Computed values

- TiN(100) (clean surface), reaction MoCl5 → MoCl4* + Cl* at a full inhibitor layer of 1,2-ethanedithiol (bound by ethanedithiol → C2H5S2* + ½ H2; 3.4 per nm²), 1.78 nm² cell, gas at 10 Pa: transition-state theory on optB88-vdW//r2SCAN+rVV10 (remark: not checked against measurements; from a constrained structure, not a true saddle; other bonds change too; the inhibitors move aside, over an unknown barrier; the rate leaves out the wait in a deeper state, so may be far too fast; the reference layer relaxed to a lower form; the top may be a constrained point on the way into the layer; with estimated vibrations) log10 k_r (reverse reaction, k_r in s⁻¹) at 400 °C 4.1, log10 of the reactive sticking coefficient at 400 °C -1.0
- amorphous HfO2 with 6.7 OH/nm², reaction Hf(NEtMe)4 → HfC12H32N4(H)* (in which the surface's O-H bond parts, with what it took from the surface in brackets; Hf(NEtMe)4 = tetrakis(ethylmethylamido)hafnium) at a full inhibitor layer of trimethoxy(propyl)silane (bound by Si(nPr)(OMe)3 + H* → SiC5H13O2* + CH4O; 2.5 per nm²), less one molecule per cell,, 1.19 nm² cell, gas at 10 Pa: transition-state theory on ωB97M-V//r2SCAN+rVV10 (remark: not checked against measurements; one patch of a glass that a learned potential made; with estimated vibrations) log10 k_r (reverse reaction, k_r in s⁻¹) at 250 °C 11.1